Formula, Space group, Method, Result, measured
AuGa2Bi, P-3m1, PBE, magnetic moment 0.00 μB/atom, -
MnZn2 intermetallic, P6/mmm, PBE, D_calc 7.27 g/cc; formation energy ΔE_cp relative to the most competing phases 48 meV per atom; cohesive energy of the solid 2.01 eV per atom; DOS at E_F 0.42 per eV per atom, -
magnesium manganese chloride MgMn2Cl6, P42/mnm, r2SCAN+U, ΔH_f -1.79 eV per atom, -
MoNi6Al intermetallic, Fm-3m, r²SCAN, largest atomic magnetic moment 0.44 μB; spontaneous magnetization 0.12 T; absolute value of the spin polarization at E_F 52 %; energy gain of the FM state over the most stable alternative spin configuration 15 meV per magnetic atom, -
cesium iron oxide CsFeO2, I-42d, r2SCAN+U, "calculated smallest direct band-gap energy E_g,dir 3.72 eV", -
potassium tantalum telluride K3TaTe4, R3c, PBE, D_calc 4.11 g/cc; formation energy ΔE_cp relative to the most competing phases -51 meV per atom; cohesive energy of the solid 3.34 eV per atom, -
rubidium cadmium gold telluride Rb2CdAu4Te4, C222, r2SCAN+rVV10, ΔH_f -0.47 eV per atom, -
calcium gadolinium beryllium oxide CaGd2BeO5, I4/mcm, PBE, largest atomic magnetic moment 6.78 μB; spontaneous magnetization 0.00 T; energy gain of the FM state over the most stable alternative spin configuration -6 meV per magnetic atom, -
Mn4Fe2BeAl intermetallic, Pmm2, r2SCAN+rVV10, ΔH_f -0.07 eV per atom, -
palladium chloride, P-3m1, r2SCAN+rVV10, ΔH_f -0.64 eV per atom, PdCl2 (phase not stated): formation enthalpy = -198.7 kJ/mol (298 K)
Cs2ZrTe2S, Cmcm, PBE, magnetic moment 0.00 μB/atom, -
TaMnFe intermetallic, Cmcm, r²SCAN, V/N 13.5 Å³ per atom, -
KCo2As2, I4/mmm, r²SCAN, modulus of rigidity 36 GPa; tensile modulus 87 GPa, -
W2Ir3B5, Imm2, r²SCAN, modulus of rigidity 196.7 GPa; tensile modulus 491 GPa, -
aluminum chromium vanadium oxide Al3CrV2O12, C2/m, r²SCAN, ΔH_f -2.69 eV per atom, -
rubidium manganese fluoride Rb5Mn6F17, Immm, r2SCAN+U, incompressibility 60 GPa, -